First-principles data

Calculations on the (105) surface plane of Ba4Hf3O10 (I4/mmm, No. 139) (outermost layer a half-occupied layer of Ba2O, subsurface O, from the bulk band edges) with r2SCAN yield an ionization energy of 4.37 eV.
With r²SCAN with HSE06 band edges, we obtain for Al on Zn's site in Ag2CdZn3Ga2S8 (P1) (site 1a at 0.99 0.5 0.76, in the growth that favours it most) a ΔEf(q = +1) with the Fermi energy at the VBM of -1.23 eV, a ΔEf(q = 0) with the Fermi energy at the VBM of 1.40 eV and a ΔEf(q = -1) with the Fermi energy at the VBM of 4.65 eV.
Calculations on interstitial H in Si2(CN2)N2 (Aea2) with HSE06 yield a (−1/+1) level relative to the valence band maximum of 2.80 eV and a (−1/+1) level's depth below the conduction band minimum of 3.00 eV.
With r²SCAN with HSE06 band edges, we obtain for a Cl dopant on a S site in NaS2 (I-42d, No. 122) (site 16e at 0.03 0.25 0.3, in the growth that favours it most) (remark: further charges may be stable) a ΔEf(q = 0) with the Fermi energy at the VBM of 0.66 eV and a ΔEf(q = -1) with the Fermi energy at the VBM of 2.35 eV.
Calculations on H at an interstitial site in Pb2(BO3)Br (P321, No. 150) with r²SCAN with HSE06 band edges yield a (−1/+1) level relative to the valence band maximum of 2.71 eV and a (−1/+1) level's depth below the conduction band minimum of 1.57 eV.
With r²SCAN with HSE06 band edges, we obtain for Mo at an interstitial site in fluorite CeO2 (in the growth that favours it most) (remark: further charges may be stable) a ΔEf(q = +6) with the Fermi energy at the VBM of -10.11 eV, a ΔEf(q = +5) with the Fermi energy at the VBM of -8.85 eV, a ΔEf(q = +4) with the Fermi energy at the VBM of -7.83 eV, a ΔEf(q = +3) with the Fermi energy at the VBM of -6.10 eV and a ΔEf(q = +2) with the Fermi energy at the VBM of -4.36 eV.
Calculations on the Th vacancy in K2ThSeS2 (C2/m, No. 12) with r²SCAN+rVV10 with HSE06 band edges (remark: further charges may be stable) yield an emission FWHM at room temperature for electron capture in charge state -3 of 0.46 eV.
Calculations on the (101) surface plane of Ba3Gd2O7 (I4/mmm, No. 139) (outermost layer Ba, subsurface O and, on the other side, outermost layer O, subsurface Ba) with r2SCAN yield a mean surface excess energy per unit area of 0.78 J/m2 and an average isotropic surface stress (positive = tensile) of -0.4 N/m.
With r²SCAN with HSE06 band edges, we obtain for H at an interstitial site in ZnRh2Se4 (Fd-3m, No. 227) (in the growth that favours it most) (remark: further charges may be stable) a defect formation energy at mid-gap of 1.71 eV.
With HSE06, we obtain for the (001) surface plane of SrLaGaS4 (P21/m, No. 11) (outermost layer Sr, subsurface S, from the bulk band edges) an E_vac − E_CBM of 1.69 eV.
Calculations on Mo on Er's site in ErMoO4F (P21/c) (in the growth that favours it most) with r²SCAN with HSE06 band edges yield a defect formation energy at mid-gap of 1.53 eV.
Calculations on the (101) surface plane of AgMg2AlSe4 (I-42m, No. 121) (outermost layer a half-occupied layer of Ag, subsurface Se) with r²SCAN+rVV10 yield an energy of occupied surface states above the valence band maximum of 0.43 eV and an isotropic part of the surface stress tensor (positive for tension) of -0.1 N/m.